Compound  Space group  Case  Functional  Remark  Result
Ca2O6TiV  P4/mmm  at 3 GPa  PBEsol  -  cell volume per atom 11 A^3/atom
W4S3Se5  Cm  +0.75% biaxial strain in the (100) plane  PBE+D3(BJ)  doubtful  m_e* 0.49 mₑ
CoMnNiPt  Imma  under biaxial strain of -1% in the (001) plane  PBEsol  -  lattice parameter along the a axis 5.163 Å; b lattice parameter 7.191 Å; cell parameter along the c axis 5.157 Å; density 12.75 g/cm3; mean NN distance 2.561 Å; shortest Pt nearest-neighbour distance 2.561 Å
CrMoO6  Amm2  -  r2SCAN+rVV10  -  calculated bandgap 1.6 eV